1. the gas-phase ligand exchange Nb(CH3)3Cl2 + AlH3 → NbH(CH3)3Cl + AlH2Cl: collision-limit rate theory on PW6B95-D3(BJ)//ωB97X-D3(BJ) (remark: not checked against measurements; no saddle was found, and the real rate may be far lower) log10 of an upper bound on the rate constant in cm³ molecule⁻¹ s⁻¹ (100 °C, high-pressure limit) -9.5, log10 of an upper bound on the rate constant in cm³ molecule⁻¹ s⁻¹ (200 °C, high-pressure limit) -9.4, log10 of an upper bound on the rate constant in cm³ molecule⁻¹ s⁻¹ (300 °C, high-pressure limit) -9.3, log10 of an upper bound on the rate constant in cm³ molecule⁻¹ s⁻¹ (400 °C, high-pressure limit) -9.3
2. organosilicate glass (SiCOH) with 25% of its bridges as Si-CH$_{2}$-Si (Si$_{32}$C$_{16}$O$_{48}$H$_{32}$ model), reaction Si-O + H2O → Si-OH + H-O of one molecule with one Si-O bond, reaction product at one 1.63 Å bond chosen for a low-energy saddle point, where the attacked Si had 4 O neighbours and the leaving O had 2 Si, its other bond lying at 134° to this one: r²SCAN+rVV10 (remark: the glass is a bond-switching model) distance from the attacked Si to the leaving O 3.74 Å, distance from the attacked Si to the molecule's O 1.64 Å, distance from the molecule's O to the transferred H 1.60 Å, distance from the leaving O to the transferred H 0.98 Å